First-principles data

We ran DFT-r2SCAN on 197Au Mössbauer spectroscopy of cubic AuMn4S8 (F-43m) and found that its quadrupole splitting ΔE_Q of Au is 0.00 mm/s.
When cubic Ba4GeAs4 (P-43n) is calculated with r2SCAN+rVV10, the single-crystal elastic constant C11 is 83.7 GPa, the single-crystal elastic constant C12 is 19.6 GPa and the single-crystal elastic constant C44 is 17.1 GPa.